Simulation summary

Formula; System; Method; Remark; Transition-state Co–N bond length for the bond being broken [angstrom]; Transition-state imaginary-mode wavenumber with immobile slab atoms, sign dropped [cm-1]; q_ads(TS), net Bader charge [e]; ΔZPE‡ (forward) [eV]
reaction Co(iPr-amd)2* → Co(iPr-amd)* + iPr-amd* on Si-terminated CoSi2(111) precovered with 5.4 Cl per nm²; 1.49 nm² cell, iPr-amd: N,N'-diisopropylacetamidinate; rev-vdW-DF2; a lower path may have been missed; 2.77; 72; 0.45; -0.04